DFT results

At the LAK level, orthorhombic HfSi3O8 (Immm) (remark: doubtful: it includes the strain energy of another functional's geometry) shows a formation energy referenced to the P42/mnm phases of SiO2 and HfO2 of 178.4 meV per atom.

According to DFT-PBE, the As(Se) defect in NiAs-type FeSe (As doping level: 12.5%) has an a-axis lattice constant of 3.811 Å, a lattice parameter c of 5.001 Å, an average distance from the impurity site to the 6 nearest atoms of 2.511 Å and a volumetric strain based on volume per atom of -1.281 %.

According to LDA+SOC, an isolated sheet of rhombohedral ordered AlTe0.5Se0.5 (R3m) (2-layer slab) (remark: doubtful) has an ionisation energy of 5.26 eV.

According to DFT-PBEsol, delta′-NbN(10-10) (film thickness 5.1 Å) has a density of electronic states g(E) within roughly 0.2 eV on either side of the Fermi level of 0.781 states/eV per atom.

According to DFT-PBEsol, the Ga(Ge) defect in hexagonal ordered Ge1.5Si1.5N4 (P-6) (substituted fraction x = 1/6) has an energy of substitution of 0.95 eV.

According to DFT-PBEsol, tetragonal LuSi2NbO8 (I-4m2) has an a-axis lattice constant of 6.592 Å and a lattice parameter c of 5.927 Å.

At the DFT-r2SCAN level, monoclinic Al4GeO8(001) (C2/m) (film thickness 15.1 Å) shows a mean distance to the closest neighbouring atom of 1.783 Å, a separation of the film's two opposite outermost atomic planes of 14.28 Å and a minimum atomic pair distance r_min of 1.710 Å.

According to r²SCAN+rVV10, marcasite-type NiSb2(001) (film thickness 5.8 Å) (remark: doubtful: it includes the strain energy of another functional's geometry) has a surface energy γ of 1.14 J/m².

At the DFT-PBEsol level, orthorhombic PdSeS(100) (Pca2_1) (film thickness 5.8 Å) shows an electron affinity (EA) of 4.63 eV.

At the DFT (LDA) level, monoclinic HgP4(010) (P2_1/c) (film thickness 13.0 Å) shows a calculated electronic band gap of 0.42 eV.

According to DFT-PBE, orthorhombic HfNiSi2 (Pmn2_1) has a density of electronic states g(E) within roughly 0.2 eV on either side of the Fermi level of 0.294 states/eV per atom.

According to DFT-PBEsol, orthorhombic GeSe2(010) (Fdd2) (film thickness 9.8 Å) has a surface energy γ of 0.25 J/m².

At the DFT-PBE level, trigonal MgCd2S2Se(11-20) (P3m1) (film thickness 4.2 Å) shows an electron affinity (EA) of 3.75 eV.

At the HSE03 level, the (001) surface of NaMgAs (P4/nmm) (7.2 Å film) shows a calculated direct gap E_g,dir of 1.491 eV.

According to DFT-PBEsol, trigonal ordered Sc0.5Al0.5N (P3m1) has a formation enthalpy of -1.57 eV/atom.

According to DFT-r2SCAN, the Si(Ge) defect in diamond-cubic Ge (substituted fraction x = 1/54) (remark: doubtful: it includes the strain energy of another functional's geometry) has an energy of substitution of 0.06 eV.

According to PET-OMat-S+D3(BJ) (machine-learned potential), an isolated sheet of rhombohedral MoSTe (R3m) (2-layer slab) has a cleaving energy of 0.68 J/m².

According to SCAN, monoclinic ScAl2InO6 (Cm) has an average volume per atom of 11.0 A^3/atom.

According to DFT-PBE, tetragonal ordered Mo0.5W0.5O3 (P4mm) has a highest zone-center phonon frequency of the computed cell of 985.1 cm^-1.

At the DFT (LDA) level, a (10-10)-cut slab of GaN (t ≈ 8 Å, outermost Ga atoms replaced with In) shows an ionisation energy of 5.14 eV.

At the DFT-PBE level, a neutral C vacancy (site 2 of 5) in Ti2Si3C5 (P3m1) (30-atom cell, from the pure elements) shows a formation energy of 2.54 eV.

At the MACE-MPA-0 (machine-learned potential) level, the neutral V(S) defect in trigonal Pb3S2Se (P-3m1) (24-atom cell, μ_i = μ_i(pure element)) shows a formation energy of 2.02 eV.

At the MACE-MPA-0 (machine-learned potential) level, monoclinic ordered InAl0.5Ga0.5O3 (Pm) shows a bulk modulus K of 167 GPa.

At the RPBE level, monoclinic ordered Ba2GeSe2Te1.5S0.5 (Pm) (remark: doubtful: it includes the strain energy of another functional's geometry) shows a formation energy referenced to the P21/m phases of Ba2GeSe2Te2 and Ba2GeSe2S2 of 4.620 meV per atom.